With GLLB-SC, we obtain for CsLiTeBr4Cl2 (space group C2) (at 8 GPa) a computed band-gap energy of 3.3 eV. Calculations on BS2SeY4 (space group Cmmm, No. 65) with HSE06 yield a computed band-gap energy of 0.0 eV. With HSE06, we obtain for AlCu2O2Se2Y (space group P4mm, No. 99) (in the YScCu2O2Se2 lattice) (remark: doubtful) a computed lowest direct band-gap energy E_dir of 0.902 eV. With PET-OMat-S (machine-learned potential), we obtain for N3P5Pb4 (space group R3, No. 146) a volume per atom of 22 Å³/atom. Calculations on AgAl2Cu4Ni5 (space group Cm, No. 8) with HSE06 yield an E_f of -0.2 eV atom⁻¹. With r2SCAN, we obtain for Al3CoNi3Pt (space group P4mm, No. 99) a near-Fermi-level density of states (DOS, window half-width ≈ 0.2 eV) of 0.579 states/eV per atom, a G_VRH of 75.14 GPa, a VRH-averaged elastic modulus E of 200.2 GPa, a C11 of 252.4 GPa, a C12 of 157.9 GPa and a C13 of 186.2 GPa. With r2SCAN, we obtain for digallium tritelluride (Ga2Te3) (space group Imm2, No. 44) a G_VRH of 17.07 GPa, a VRH-averaged elastic modulus E of 42.02 GPa, a ν_H of 0.231, a polycrystalline P-wave velocity of 3.010 km/s and a speed of sound (shear waves, polycrystal) of 1.781 km/s. With r2SCAN, we obtain for Ru6Al5P (space group Immm) an E_f of -0.7 eV atom⁻¹. Calculations on K2N2Ti (space group P-3m1, No. 164) with PBEsol (remark: without LO-TO splitting) yield a highest phonon wavenumber at q = 0 (without LO–TO splitting) of 567 cm-1. With GAM, we obtain for Mn4Co5 (space group I4/mmm) a magnetization M of 2.6 Bohr magnetons per atom. Calculations on Cl2HY (space group P63/mmc, No. 194) ([1-100] axis strained uniaxially by +1%) with r2SCAN+D3(BJ) yield a computed lowest direct band-gap energy E_dir of 4.638 eV. Calculations on Li3O4Pu (space group I4/mmm, No. 139) with PBEsol (remark: doubtful) yield a near-Fermi-level density of states (DOS, window half-width ≈ 0.2 eV) of 0.418 states/eV per atom and a spin polarisation near the Fermi level of 100 %.